trigonal Fe1 Mn1 in No. 164 by PET-OMat-S (machine-learned potential) -> energy of mixing from Fe and Mn in the P6/mmm structure -22.70 meV/atom